{"compound": "NiO6PtSr3", "space_group": "R-3c, #167", "method": "r²SCAN+U", "combined compliance S11 + S12 (0 K) [1/TPa]": 4.19, "compliance coefficient S13 (0 K) [1/TPa]": -1.16, "compliance coefficient S33 (0 K) [1/TPa]": 4.74}
{"compound": "TaAs (tantalum monoarsenide)", "space_group": "I41md, #109", "method": "r2SCAN", "combined compliance S11 + S12 (0 K) [1/TPa]": 2.88, "compliance coefficient S13 (0 K) [1/TPa]": -1.38, "compliance coefficient S33 (0 K) [1/TPa]": 5.18}